First-principles data

[r2SCAN+rVV10] amorphous Si3N4 surface with 4.3 F/nm² and 4.3 NH/nm², etch step (*N)2SiF2 + ClF3(g) → (*N)SiF3 + *N(ClF2) (ClF3 breaking the Si-N back bond; once the site has reacted with 1 HF), Si site with initial bond lengths Si-F 1.58, 1.58 Å and Si-N 1.72, 1.74 Å, breaking the 1.72 Å bond, 1.16 nm² cell (remark: its edge-sharing tetrahedra may be unusually reactive; one patch of a glass that a learned potential made; one site of one small amorphous model; the surface is metastable, as it has a lower form): new Si-F bond length in the product = 1.56 Å, new N-Cl bond length in the product = 1.64 Å
[r2SCAN] Ru diffusion along the coincidence interface of Rh(111) with Ta-terminated WC-type TaN(0001), matched at 16:13 surface cells, rotated by 13.9°, TaN strained by 1.5% and 1.5% (remark: this method missed its lab check; an idealized interface; not relaxed in its magnetic state): solute segregation energy from the preferred site in bulk rhodium (negative for binding) = 0.08 eV
[DD-RSH-CAM] wurtzite CdSe [P63mc], Be on Cd's site (remark: a charge may not be stable; a further charge may be stable): maximum stable charge state = 2 e, lower limit of the stable charge states = 0.00 e
[DD-r2SCAN] α-aluminium oxide [R-3c], Cu_Al center, N↑ − N↓ equivalent to 2 μB at q = 0 and 1 μB at q = -1 (remark: such values missed their lab check): E(q = 0, Req of q = -1) − E(q = 0, Req of q = 0) = 1.25 eV, Huang–Rhys factor S for relaxation in charge state 0 from the geometry of charge state -1 = 18, accepting-mode phonon energy ħΩ for charge state 0, along the 0/-1 configuration coordinate = 59 meV, E(q = -1, Req of q = 0) − E(q = -1, Req of q = -1) = 1.33 eV, Huang–Rhys factor S for relaxation in charge state -1 from the geometry of charge state 0 = 20, accepting-mode phonon energy ħΩ for charge state -1, along the 0/-1 configuration coordinate = 58 meV
[harmonic transition-state theory on optB88-vdW//rev-vdW-DF2] reaction Rh(cyclo[CCH2CH2CHCHCH2CH2CH])(acac)* → Rh(acac)* + cyclo[CCH2CH2CHCHCH2CH2CH]* on Rh(100), acac: acetylacetonate (remark: the same calculation in rev-vdW-DF2 missed its lab check on barriers; a much lower path may exist; DFT didn't follow the whole path): log10 of the forward rate constant in s⁻¹ at 200 °C = -0.6, log10 of the forward rate constant in s⁻¹ at 300 °C = 1.9, log10 of the forward rate constant in s⁻¹ at 400 °C = 3.7, lg(k_rev/s⁻¹) at 300 °C, site-normalised, unit coverages = 4.0
[RPBE//rev-vdW-DF2] adsorbed Ni(CH2CHCH2)2 on the Ni-terminated δ-phase Ni2Si(100) slab (lattice parameters b < a < c) with a preadsorbed Si coverage of 13.4 nm⁻², surface cell area 1.05 nm² (remark: the same calculation in rev-vdW-DF2 missed its lab check on clean surfaces; the surface itself rearranges; the clean surface was searched harder than the layer; it binds differently on the clean surface): change in E_ads with respect to the pristine surface (positive = less strongly bound) = -0.45 eV
[r2SCAN] Re-segregated W(001)/TiN(001) coincidence interface, solute replacing the most open W atom, one per 0.80 nm², 8:9 surface-cell coincidence, 45° rotation, strain on TiN -0.2% and -0.2% (remark: not checked against measurements; an idealized interface, with no sites tried inside the TiN): segregation energy from substitutional solution in bulk tungsten (negative when the solute is bound) = -0.27 eV
[HSE06] cubic Sc2O3 [Ia-3], Zr on Sc's site next to a vacancy of O, in its lowest form at each charge (remark: the supercell may bias an open shell's anisotropy; not checked against measurements): algebraically smallest eigenvalue of Pij, the elastic dipole tensor, in the 0 charge state (positive if the crystal expands) = 0.7 eV, middle principal value of the elastic dipole tensor Pij at q = 0 (positive = expands the crystal) = 1.9 eV, largest principal value of the elastic dipole tensor in charge state 0 (positive for lattice expansion) = 3.8 eV